Calculated properties

bare Ta(110), reaction GaMe3 → GaMe2* + Me* (dissociative adsorption), 1.23 nm² cell | transition-state theory on rev-vdW-DF2//r2SCAN+rVV10 (remark: r2SCAN+rVV10 missed its lab check on barriers) | base-10 logarithm of the rate constant (s⁻¹) at 100 °C, with the adsorbed state as the initial state: 11.6 | base-10 logarithm of the rate constant (s⁻¹) at 200 °C, with the adsorbed state as the initial state: 11.8 | base-10 logarithm of the rate constant (s⁻¹) at 300 °C, with the adsorbed state as the initial state: 12.0 | base-10 logarithm of the rate constant (s⁻¹) at 400 °C, with the adsorbed state as the initial state: 12.1
amorphous HfO2 with 6.7 OH per nm², reaction O-Zr(C5H5)(NMe2)2* + H2O → O-Zr(C5H5)(NMe2)(OH)* + HNMe2 (co-reactant's ligand exchange; following O-H* + ZrCp(NMe2)3 → O-Zr(C5H5)(NMe2)2* + HNMe2; the grafted Zr is bonded to one O and one OH of the surface), 1.19 nm² cell | transition-state theory on rev-vdW-DF2//r2SCAN+rVV10 (remark: r2SCAN+rVV10 missed its lab check on barriers; one patch of a glass that a learned potential made) | log_10 k(300 °C) for barrier crossing by the adsorbed reactant (k in s⁻¹): 7.5 | log_10 k(400 °C) for barrier crossing by the adsorbed reactant (k in s⁻¹): 8.1
SiO2(101) (α-cristobalite, 4.9 single silanols/nm²), reaction OH* + NH3 → NH2* + H2O (surface group's replacement), computational cell spanning 1.63 nm^2 | transition-state theory on RPBE//r2SCAN+rVV10 (remark: not checked against measurements; a higher saddle may lie on the way) | log_10 k(300 °C) for barrier crossing by the adsorbed reactant (k in s⁻¹): -6.9 | log_10 k(400 °C) for barrier crossing by the adsorbed reactant (k in s⁻¹): -4.3
TiN(111) with a complete O monolayer in place of the next N and H on 33% of the O sites, reaction O-H* + InMe3 → O-InMe2* + CH4 (first ligand exchange), 0.93 nm² simulation cell | transition-state theory on rev-vdW-DF2//r2SCAN+rVV10 (remark: r2SCAN+rVV10 missed its lab check on barriers) | base-10 logarithm of the rate constant (s⁻¹) at 100 °C, with the adsorbed state as the initial state: 11.0 | base-10 logarithm of the rate constant (s⁻¹) at 200 °C, with the adsorbed state as the initial state: 11.5 | base-10 logarithm of the rate constant (s⁻¹) at 300 °C, with the adsorbed state as the initial state: 11.8 | base-10 logarithm of the rate constant (s⁻¹) at 400 °C, with the adsorbed state as the initial state: 12.0
LiF(100), ligand transfer F* + SiBr(CH3)3 → Br* + SiF(CH3)3, which hands Br to a top Li atom (originally bonded to 5 F), 1.18 nm² cell | transition-state theory on r2SCAN+rVV10 (remark: this method missed its lab check on barriers; the products lie above the transition state) | base-10 logarithm of the forward rate constant in s⁻¹ at 150 °C, with the adsorbed state as the initial state: -2.9 | base-10 logarithm of the forward rate constant in s⁻¹ at 250 °C, with the adsorbed state as the initial state: 0.0 | base-10 logarithm of the forward rate constant in s⁻¹ at 350 °C, with the adsorbed state as the initial state: 2.0
bare β-Si3N4(0001), reaction Ti(NMe2)3* → Ti(NMe2)2* + NMe2* (further dissociation; following Ti(NMe2)4 → Ti(NMe2)3* + NMe2*; the grafted Ti is bonded to three N of the surface), 1.50 nm² cell | transition-state theory on r2SCAN+rVV10 (remark: not checked against measurements; the saddle may be that of another motion) | log₁₀(k_f / s⁻¹) from the initial state, T = 100 °C: 4.7 | log₁₀(k_f / s⁻¹) from the initial state, T = 200 °C: 6.4 | log₁₀(k_f / s⁻¹) from the initial state, T = 300 °C: 7.6 | log₁₀(k_f / s⁻¹) from the initial state, T = 400 °C: 8.4
Si(100)-(2×1), with one NH2 and one H on each dimer, and every NH2 on the same side of the row, etch step (*Si)2(*SiH)Si(NH2) + HCl(g) → (*Si)2SiCl(NH2) + *SiH2 (HCl breaking the Si-Si dimer bond), 1.18 nm² cell | transition-state theory on rev-vdW-DF2//r2SCAN+rVV10 (remark: r2SCAN+rVV10 missed its lab check on barriers; a higher saddle may lie on the way; a proton is already shared or passed in the adsorbed state) | log10 of the forward rate constant (s⁻¹) at 25 °C, starting from the adsorbed reactant: -7.7 | log10 of the forward rate constant (s⁻¹) at 250 °C, starting from the adsorbed reactant: 1.5 | log10 of the forward rate constant (s⁻¹) at 600 °C, starting from the adsorbed reactant: 6.5
hydroxylated h-La2O3(0001) with 10.0 OH/nm², reaction O-Ta(NtBu)(NEt2)2* + H2O → O-Ta(NtBu)(NEt2)(OH)* + HNEt2 (co-reactant's ligand exchange; following O-H* + Ta(NtBu)(NEt2)3 → O-Ta(NtBu)(NEt2)2* + HNEt2; the grafted Ta is bonded to one O and one OH of the surface), 1.20 nm² simulation cell | transition-state theory on ωB97M-V//r2SCAN+rVV10 (remark: r2SCAN+rVV10 missed its lab check on barriers; the barrier may be largely the molecule's release from another site; the products lie above the transition state) | base-10 logarithm of the rate constant (s⁻¹) at 100 °C, with the adsorbed state as the initial state: 10.4 | base-10 logarithm of the rate constant (s⁻¹) at 200 °C, with the adsorbed state as the initial state: 10.9 | base-10 logarithm of the rate constant (s⁻¹) at 300 °C, with the adsorbed state as the initial state: 11.3 | base-10 logarithm of the rate constant (s⁻¹) at 400 °C, with the adsorbed state as the initial state: 11.6
Si0.5Ge0.5(100), with OH on each dimer's Si and H on its Ge, on alternate sides of the row, etch step (*Ge)2(*GeH)Si(OH) + HF(g) + H2O(g) → (*Ge)2SiF(OH) + *GeH2 + H2O(g) (HF breaking the Si-Ge dimer bond, with H2O as the proton's relay), at the Si that starts bonded to O at 1.66, Ge at 2.39, Ge at 2.39 and Ge at 2.46 Å, whose 2.46 Å bond breaks, 1.22 nm² cell | transition-state theory on HSE06-D3(BJ)//r2SCAN+rVV10 with a ωB97M-V cluster correction (remark: r2SCAN+rVV10 missed its lab check on barriers; one random arrangement of the alloy) | log10 of the forward rate constant (s⁻¹) at 25 °C, starting from the adsorbed reactant: -5.5 | log10 of the forward rate constant (s⁻¹) at 250 °C, starting from the adsorbed reactant: 1.3 | log10 of the forward rate constant (s⁻¹) at 600 °C, starting from the adsorbed reactant: 4.7
clean anatase TiO2 (101) surface, reaction AlMe3 → AlMe2* + Me* (dissociative adsorption), computational cell spanning 1.16 nm^2 | transition-state theory on HSE06-D3(BJ)//r2SCAN+rVV10 (remark: r2SCAN+rVV10 missed its lab check on barriers) | log_10 k(100 °C) for barrier crossing by the adsorbed reactant (k in s⁻¹): 9.7 | log_10 k(200 °C) for barrier crossing by the adsorbed reactant (k in s⁻¹): 10.5 | log_10 k(300 °C) for barrier crossing by the adsorbed reactant (k in s⁻¹): 11.0 | log_10 k(400 °C) for barrier crossing by the adsorbed reactant (k in s⁻¹): 11.4
(100)-oriented germanium (2×1 surface, 1 OH + 1 H on each dimer, all OH on one side of the dimer row), etch step (*Ge)2(*GeH)Ge(OH) + HBr(g) → (*Ge)2(*GeH)GeBr + H2O(g) (HBr replacing OH), Ge centre, initial d(Ge–O) = 1.80 Å, d(Ge–Ge) = 2.44, 2.45, 2.52 Å, breaking the bond initially 1.80 Å long, 1.28 nm² cell | transition-state theory on HSE06-D3(BJ)//r2SCAN+rVV10 with a CCSD(T) cluster correction (remark: r2SCAN+rVV10 missed its lab check on barriers; a higher saddle may lie on the way; a proton is already shared or passed in the adsorbed state; the saddle covers only a later part of the step) | log10 of the forward rate constant (s⁻¹) at 25 °C, starting from the adsorbed reactant: 8.1 | log10 of the forward rate constant (s⁻¹) at 250 °C, starting from the adsorbed reactant: 10.2 | log10 of the forward rate constant (s⁻¹) at 600 °C, starting from the adsorbed reactant: 11.3
diamond(111) with H covering the rest of the surface, reaction NH2* → NH* + H* (decomposition of an adsorbed fragment; the group's H moves to a surface C atom that is two bonds from its site) at two neighbouring top atoms (C-NH2 and bare C), computational cell spanning 0.88 nm^2 | transition-state theory on HSE06-D3(BJ)//r2SCAN+rVV10 with a ωB97M-V cluster correction (remark: r2SCAN+rVV10 missed its lab check on barriers) | log₁₀(k/s⁻¹) for barrier crossing at 700 °C: 5.5 | log₁₀(k/s⁻¹) for barrier crossing at 900 °C: 6.8 | log₁₀(k/s⁻¹) for barrier crossing at 1100 °C: 7.7
bare W(110) facet, reaction W(CO)5* → W(CO)4* + CO* (further dissociation; following W(CO)6 → W(CO)5* + CO*; the grafted W is bonded to four W of the surface), 1.13 nm² simulation cell | transition-state theory on RPBE//r2SCAN+rVV10 (remark: not checked against measurements; this method's largest rise lies between other states) | log10 of the rate coefficient in s⁻¹ for crossing the barrier from the path's starting point at 100 °C: 11.4 | log10 of the rate coefficient in s⁻¹ for crossing the barrier from the path's starting point at 200 °C: 11.8 | log10 of the rate coefficient in s⁻¹ for crossing the barrier from the path's starting point at 300 °C: 12.0 | log10 of the rate coefficient in s⁻¹ for crossing the barrier from the path's starting point at 400 °C: 12.1
hydroxylated rutile SnO2(110), with 4.7 terminal OH and 4.7 bridging OH per nm², reaction O-H* + Si2Cl6 → O-Si(SiCl3)Cl2* + HCl (first ligand exchange; SiCl3 = trichlorosilyl), 1.29 nm² cell | transition-state theory on rev-vdW-DF2//r2SCAN+rVV10 (remark: r2SCAN+rVV10 missed its lab check on barriers; a barrierless path may exist; sensitive to the slab's thickness) | base-10 logarithm of the rate constant (s⁻¹) at 300 °C, with the adsorbed state as the initial state: 7.9 | base-10 logarithm of the rate constant (s⁻¹) at 400 °C, with the adsorbed state as the initial state: 8.5
hydroxylated α-Al2O3(0001), with 15.3 bridging OH per nm², reaction O-H* + O-Zn(OH)* → (O)2Zn* + H2O (condensation; following O-H* + ZnMe2 → O-ZnMe* + CH4 and then O-ZnMe* + H2O → O-Zn(OH)* + CH4; the grafted Zn is bonded to one O and two OH of the surface), 1.37 nm² cell | transition-state theory on RPBE//r2SCAN+rVV10 (remark: not checked against measurements; the products lie above the transition state) | log₁₀(k/s⁻¹) for barrier crossing at 100 °C: -3.2 | log₁₀(k/s⁻¹) for barrier crossing at 200 °C: -0.1 | log₁₀(k/s⁻¹) for barrier crossing at 300 °C: 1.9 | log₁₀(k/s⁻¹) for barrier crossing at 400 °C: 3.4
otherwise clean InAs(110) surface, reaction CH3* + H* → CH4(g) (recombinative desorption) at two top atoms that face each other across a trough (In-CH3 and As-H), 1.57 nm² simulation cell | transition-state theory on r2SCAN+rVV10 (remark: this method missed its lab check on barriers) | log10 of the rate constant in s⁻¹ at 400 °C: 5.6 | log10 of the rate constant in s⁻¹ at 550 °C: 6.8 | log10 of the rate constant in s⁻¹ at 700 °C: 7.6
otherwise clean AlSb(110) surface, reaction C2H5* → H* + C2H4(g) (β-hydride elimination; the group's β H atom goes to a surface Sb atom that is bonded to its site) at two bonded surface atoms (Al-C2H5 and bare Sb), 1.61 nm² simulation cell | transition-state theory on HSE06-D3(BJ)//r2SCAN+rVV10 (remark: not checked against measurements; the products lie above the transition state) | log10 of the rate constant in s⁻¹ at 400 °C: 0.2 | log10 of the rate constant in s⁻¹ at 550 °C: 2.5 | log10 of the rate constant in s⁻¹ at 700 °C: 4.1
m-ZrO2(-111) carrying 2.3 terminal OH/nm², 2.3 bridging OH/nm² and 2.3 H2O/nm², reaction O-H* + Ti(OiPr)4 → O-Ti(OiPr)3* + iPrOH (first ligand exchange), 1.33 nm² simulation cell | transition-state theory on rev-vdW-DF2//r2SCAN+rVV10 (remark: r2SCAN+rVV10 missed its lab check on barriers; the products lie above the transition state) | base-10 logarithm of the rate constant (s⁻¹) at 100 °C, with the adsorbed state as the initial state: 5.2 | base-10 logarithm of the rate constant (s⁻¹) at 200 °C, with the adsorbed state as the initial state: 6.9 | base-10 logarithm of the rate constant (s⁻¹) at 300 °C, with the adsorbed state as the initial state: 7.9 | base-10 logarithm of the rate constant (s⁻¹) at 400 °C, with the adsorbed state as the initial state: 8.7
clean InN(000-1)-(2×2) with In adatoms, reaction GaCl3(g) → GaCl2* + Cl* (dissociative adsorption; GaCl2 goes to the In adatom and Cl to the N rest atom) at an adatom and the nearest rest atom (bare In and bare N), 1.30 nm² simulation cell | transition-state theory on rev-vdW-DF2//r2SCAN+rVV10 (remark: r2SCAN+rVV10 missed its lab check on barriers; a higher saddle may lie on the way; a spin crossing wasn't calculated) | base-10 logarithm of the rate constant (s⁻¹) at 400 °C, with the adsorbed state as the initial state: -11.0 | base-10 logarithm of the rate constant (s⁻¹) at 550 °C, with the adsorbed state as the initial state: -6.4 | base-10 logarithm of the rate constant (s⁻¹) at 700 °C, with the adsorbed state as the initial state: -3.2
GaN (10-10) surface, NH2:Ga = 1:1 and H:N = 1:1 in the top layer, NH2 on Ga and H on N, reaction NH2* + N2H4 → NHNH2* + NH3 (surface group's replacement), 0.99 nm² simulation cell | transition-state theory on HSE06-D3(BJ)//r2SCAN+rVV10 (remark: not checked against measurements; a lower path may exist) | base-10 logarithm of the rate constant (s⁻¹) at 300 °C, with the adsorbed state as the initial state: -3.9 | base-10 logarithm of the rate constant (s⁻¹) at 400 °C, with the adsorbed state as the initial state: -1.5
δ-phase ZnCl2(100), ligand transfer Cl* + Zn(C2H5)2 → C2H5* + ZnCl(C2H5), which hands C2H5 to a top Zn atom (originally bonded to 4 Cl), in-plane supercell area: 1.82 nm2 | transition-state theory on ωB97M-V//r2SCAN+rVV10 (remark: r2SCAN+rVV10 missed its lab check on barriers; a lower path may exist; the products lie above the transition state; the saddle may be that of another motion) | base-10 logarithm of the forward rate constant in s⁻¹ at 150 °C, with the adsorbed state as the initial state: 2.2 | base-10 logarithm of the forward rate constant in s⁻¹ at 250 °C, with the adsorbed state as the initial state: 4.1 | base-10 logarithm of the forward rate constant in s⁻¹ at 350 °C, with the adsorbed state as the initial state: 5.4